Computed values

Formula, Space group, System, Functional, Remark, Result
ordered CdSe0.5S0.5, Pmn21, -, DFT (r2SCAN), doubtful, hole effective mass m_h* harmonically averaged over directions 0.302 m_0
F6SnZn, Pm, (100)-plane biaxial strain: +1%, r2SCAN+D3(BJ)-ATM, doubtful, hole effective mass m_h* harmonically averaged over directions 9.024 m_0
Bi2O8SbV, I-4, -, DFT-PBEsol, -, hole effective mass m_h* harmonically averaged over directions 1.203 m_0
alpha-V2O5, Pmmn, -0.5% biaxial strain in the (100) plane, DFT-PBE, -, hole effective mass m_h* harmonically averaged over directions 3.210 m_0; E_strained − E_unstrained 0.204 meV/atom; ⟨σ_∥⟩ (tension positive) -0.508 GPa